Calculated properties

polar orthorhombic (Pca21) Hf0.75Zr0.25O2 with Gd on 12.5% of the cation sites and compensating vacancies on 3.12% of the O sites, stress-free, one quasi-random Hf21Zr7Gd4O62 cell | r2SCAN+rVV10 | effective coordination number of Gd: 6.8 | mean bond length of Gd: 2.319 Å | effective coordination number of Hf: 6.5 | mean bond length of Hf: 2.125 Å | effective coordination number of Zr: 6.5 | mean bond length of Zr: 2.142 Å